Calculated properties

1. Co2Ni (space group I41/amd), (101) surface, 10.3 Å film: r2SCAN meta-GGA electron work function 4.50 eV
2. cubic Fe7Pt (space group Im-3m, #229), neutral nitrogen interstitial defect (N_i), 32-atom cell: HSE06 hybrid DFT total spin magnetic moment of the cell 85.11 μB, maximum site-projected spin moment 3.224 μB